First-principles data

Formula	Case	Theory	Remark	Defect level (+1/0) above EV of 4H-SiC [eV]
Si on C's site near the interface of SiO2 on 4H-SiC(11-20)	6.8 Å into the 4H-SiC from interface 2, at a site bonded to 4 Si	TASK	one site in one model; the same calculation in HSE06 missed its lab check	0.04